| crystal | case | method | remark | result |
|---|---|---|---|---|
| decomposition of surface-bound CH3CH2OH to surface-bound CH3CHOH and H on Mo(110) with 1.7 coadsorbed C6H6 per nm² | 1.75 nm² cell | harmonic transition-state theory on optB88-vdW//rev-vdW-DF2 | the same calculation in rev-vdW-DF2 missed its lab check on clean surfaces' barriers; any barrier to entering the layer is left out | log10 of the reaction probability per collision from the gas (300 °C, if the layer doesn't block it) -2.2 |
| the reaction Rh(CH2CHCHCH2)(Cp)* → Rh(cyclo[CCHCHCHCH])(CH2CHCHCH2)* + H* on Rh(111) precovered with 5.7 NH per nm² | 1.57 nm² cell | harmonic transition-state theory on r2SCAN+rVV10//rev-vdW-DF2 | the same calculation in rev-vdW-DF2 missed its lab check on clean surfaces' barriers; the slab's lower magnetic state isn't used; may be too fast, as any rise to the separated fragments isn't counted | log10 of the reaction probability per collision from the gas (300 °C, if the layer doesn't block it) 0.0 |
| SiCl4* → SiCl3* + Cl*, Co/Si-terminated CoSi(100), 2.6 acac nm⁻² precoverage | 1.56 nm² cell, acac: acetylacetonate | harmonic transition-state theory on RPBE//rev-vdW-DF2 | may be too fast, as any rise to the separated fragments isn't counted | log10 of the reaction probability per collision from the gas (300 °C, if the layer doesn't block it) -22.7 |
| splitting of surface-bound Al(CH3)2Cl into adsorbed Al(CH3)2 and one chlorine adatom on the aluminum-terminated (100) face of RuAl precovered with 13.0 fluorine atoms per square nanometer | 1.07 nm² cell | harmonic transition-state theory on RPBE//rev-vdW-DF2 | the layer rearranges into a higher form than its reference, and a lower one may exist; any barrier to entering the layer is left out; may be too fast, as any rise to the separated fragments isn't counted | log10 of the reaction probability per collision from the gas (300 °C, if the layer doesn't block it) -7.7 |
| N2H4* decomposition to NH2NH* + H* over Ir(111) in the presence of coadsorbed ethylcyclopentadienyl (EtCp) at 1.2 nm⁻² | 1.61 nm² cell | harmonic transition-state theory on optB88-vdW//rev-vdW-DF2 | the same calculation in rev-vdW-DF2 missed its lab check on clean surfaces' barriers; any barrier to entering the layer is left out | log10 of the reaction probability per collision from the gas (300 °C, if the layer doesn't block it) 0.0 |
| the reaction SiH2I2* → SiHI2* + H* on Si-terminated C54-TiSi2(111) precovered with 10.3 Cl per nm² | 1.36 nm² cell | harmonic transition-state theory on RPBE//rev-vdW-DF2 | the layer has a lower arrangement that the search missed; the surface itself rearranges; counts from the reactant's rearranged layer; may include a further rebuilding of the surface; the barrier may be too low, as DFT didn't follow the whole path | log10 of the reaction probability per collision from the gas (300 °C, if the layer doesn't block it) -24.8 |
| H2O(ads) → OH(ads) + H(ads) on Ru(10-15) with 1.2 nm⁻² of preadsorbed 2,3-dimethylbutadiene | 1.69 nm² cell, dmbd: 2,3-dimethylbutadiene | harmonic transition-state theory on r2SCAN+rVV10//rev-vdW-DF2 | the same calculation in rev-vdW-DF2 missed its lab check on clean surfaces' barriers; any barrier to entering the layer is left out | log10 of the reaction probability per collision from the gas (300 °C, if the layer doesn't block it) 0.0 |
| reaction Si3H8* → SiH3SiHSiH3* + H* on Ru/Si-terminated CsCl-type RuSi(110) with 2.1 trimethylenemethane (tmm) per nm² preadsorbed | 0.97 nm² cell, tmm: trimethylenemethane | harmonic transition-state theory on r2SCAN+rVV10//rev-vdW-DF2 | the same calculation in rev-vdW-DF2 missed its lab check on clean surfaces' barriers; the barrier may be far too high, as the path may not begin at the reactant's lowest pose | log10 of the reaction probability per collision from the gas (300 °C, if the layer doesn't block it) 0.0 |
| reaction AlCpI2* → AlCpI* + I* on Al/Cu-terminated η2-CuAl(001) (axes b < c < a) | - | harmonic transition-state theory on rev-vdW-DF2 | this method missed its lab check on barriers; the barrier may be too low, as DFT didn't follow the whole path | log10 of the reaction probability per collision from the gas (300 °C) 0.0 |
| dissociation of adsorbed AlCl3 into adsorbed AlCl2 and Cl on Al/Co-terminated CoAl(110) at a preadsorbed Co coverage of 17.6 nm⁻² | 0.91 nm² cell | harmonic transition-state theory on rev-vdW-DF2 | this method missed its lab check on clean surfaces' barriers; no saddle was found on the path; may be too fast, as any rise to the separated fragments isn't counted; further bonds break past the saddle | log10 of the reaction probability per collision from the gas (300 °C) 0.0 |
| reaction Ti(N(CH3)2)2Cl2* → Ti(N(CH3)2)Cl2* + N(CH3)2* on Al-terminated Al3Ti(110) precovered with 17.1 H per nm² | 1.4 nm² cell | harmonic transition-state theory on RPBE//rev-vdW-DF2 | the layer rearranges into a higher form than its reference, and a lower one may exist; the search may have missed a lower arrangement of the layer; may be too fast, as any rise to the separated fragments isn't counted | log10 of the reaction probability per collision from the gas (300 °C, if the layer doesn't block it) -15.9 |
| splitting of surface-bound Si2Cl6 into adsorbed SiCl2SiCl3 and one chlorine adatom on the silicon-terminated (10-12) face of NbSi2 precovered with 5.2 bromine atoms per square nanometer | 1.53 nm² cell | harmonic transition-state theory on optB88-vdW//rev-vdW-DF2 | the same calculation in rev-vdW-DF2 missed its lab check on clean surfaces' barriers; DFT didn't follow the whole path; may be too fast, as any rise to the separated fragments isn't counted | log10 of the reaction probability per collision from the gas (300 °C, if the layer doesn't block it) -7.3 |